trigonal strontium magnesium copper silicide (SrMgCu2Si2) [P-3m1, no. 164], lattice fixed to that of SrMgPt2Si2 | r2SCAN | ρλ along the c-axis: 18.77 10⁻¹⁶ Ω m²
tetragonal cobalt germanide (CoGe2) [I4/mcm, no. 140] | r2SCAN | ρλ along the c-axis: 17.24 10⁻¹⁶ Ω m²
trigonal La3TeS2 [P-3m1, no. 164] | r2SCAN | ρλ along the c-axis: 19.98 10⁻¹⁶ Ω m²
tetragonal magnesium nickel phosphide (MgNiP) [I4/mmm, no. 139] | r2SCAN | ρλ along the c-axis: 40.84 10⁻¹⁶ Ω m²
tetragonal hafnium titanium niobium germanide (Hf2TiNbGe2) [P-4m2, no. 115] | r2SCAN | ρλ along the c-axis: 19.87 10⁻¹⁶ Ω m²
tetragonal lanthanum ruthenium arsenide (LaRu2As2) [I4/mmm, no. 139] | PBEsol | ρλ along the c-axis: 9.329 10⁻¹⁶ Ω m²
MgLaRu2Ge2 [P4mm] | r2SCAN | ρλ along the c-axis: 36.59 10⁻¹⁶ Ω m²
Mg2TaPt3 [P4/mmm] | r2SCAN | ρλ along the c-axis: 9.772 10⁻¹⁶ Ω m²
tetragonal intermetallic Zr2PdGa [P4/mmm, no. 123] | r2SCAN | ρλ along the c-axis: 18.77 10⁻¹⁶ Ω m²
tetragonal potassium gold phosphide (KAu2P2) [I4/mmm, no. 139], lattice fixed to that of KRh2P2 | PBEsol | ρλ along the c-axis: 22.32 10⁻¹⁶ Ω m²
tetragonal lanthanum scandium silicide (LaSc2Si3) [P4/mmm, no. 123], lattice fixed to that of LaSc2Al3 | r2SCAN | ρλ along the c-axis: 21.92 10⁻¹⁶ Ω m²
tetragonal intermetallic LaPdIn3 [I4mm, no. 107] | r2SCAN | ρλ along the c-axis: 18.13 10⁻¹⁶ Ω m²
tetragonal intermetallic HfSc2Ru3 [P4/mmm, no. 123] | r2SCAN | ρλ along the c-axis: 8.948 10⁻¹⁶ Ω m²
tetragonal barium strontium tin carbide (BaSr2SnC) [P4/mmm, no. 123] | r2SCAN | ρλ along the c-axis: 9.444 10⁻¹⁶ Ω m²
tetragonal intermetallic YSc2In3 [P4/mmm, no. 123] | r2SCAN | ρλ along the c-axis: 35.22 10⁻¹⁶ Ω m²
Ta2AuAl [I4/mmm] | r2SCAN | ρλ along the c-axis: 19.43 10⁻¹⁶ Ω m²
tetragonal intermetallic PtNiCu2 [P4/mmm, no. 123] | r2SCAN | ρλ along the c-axis: 10.08 10⁻¹⁶ Ω m²
tetragonal Ru2W2CN [I-4m2, no. 119] | r2SCAN | ρλ along the c-axis: 11.37 10⁻¹⁶ Ω m²
trigonal tantalum palladium phosphide (TaPd2P2) [P-3m1, no. 164], lattice fixed to that of ZrPd2P2 | r2SCAN | ρλ along the c-axis: 11.36 10⁻¹⁶ Ω m²
hexagonal intermetallic LaScGa4 [P6/mmm, no. 191] | PBEsol | ρλ along the c-axis: 16.34 10⁻¹⁶ Ω m²
trigonal intermetallic ScPd2Ga2 [P-3m1, no. 164] | r2SCAN | ρλ along the c-axis: 9.421 10⁻¹⁶ Ω m²
tetragonal tungsten silicide (W2Si) [I4/mcm, no. 140] | r2SCAN | ρλ along the c-axis: 6.337 10⁻¹⁶ Ω m²
tetragonal intermetallic BaCaCu [P4/nmm, no. 129], lattice fixed to that of BaCaZn | r2SCAN | ρλ along the c-axis: 23.13 10⁻¹⁶ Ω m²
hexagonal intermetallic ScHf3Nb2 [P-62m, no. 189], lattice fixed to that of ScHf3Zr2 | PBEsol | ρλ along the c-axis: 16.97 10⁻¹⁶ Ω m²
tetragonal intermetallic SrZr2Pt2 [I4/mmm, no. 139] | r2SCAN | ρλ along the c-axis: 19.00 10⁻¹⁶ Ω m²
tetragonal yttrium lutetium gallium nitride (Y2LuGaN) [P4/mmm, no. 123], lattice fixed to that of Y2ScGaN | r2SCAN | ρλ along the c-axis: 22.59 10⁻¹⁶ Ω m²
hexagonal tantalum copper germanide (TaCuGe) [P63/mmc, no. 194] | r2SCAN | ρλ along the c-axis: 8.691 10⁻¹⁶ Ω m²
tetragonal intermetallic CaTiNbIr2 [I-4m2, no. 119] | r2SCAN | ρλ along the c-axis: 15.21 10⁻¹⁶ Ω m²
tetragonal titanium ruthenium cobalt phosphide (TiRuCoP2) [I-4m2, no. 119], lattice fixed to that of ScRuCoP2 | PBEsol | ρλ along the c-axis: 8.872 10⁻¹⁶ Ω m²
tetragonal titanium vanadium arsenide (TiVAs) [P4/nmm, no. 129] | r2SCAN | ρλ along the c-axis: 31.02 10⁻¹⁶ Ω m²
hexagonal intermetallic Ru5Cu [P-62m, no. 189], lattice fixed to that of Ru5Pt | r2SCAN | ρλ along the c-axis: 9.298 10⁻¹⁶ Ω m²
rhombohedral intermetallic Al2RuGa3 [R-3m, no. 166], lattice fixed to that of Mg2RuGa3 | PBEsol | ρλ along the c-axis: 16.35 10⁻¹⁶ Ω m²